Task: estimate the DFT-PBEsol result for TiCu5Ag3 (Imm2) (remark: doubtful: the cell and its end members may not have kept one structure).
Answer: ΔH_mix relative to TiCu₈ (I4/mmm) and TiAg₈ (I4/mmm) 74.98 meV atom⁻¹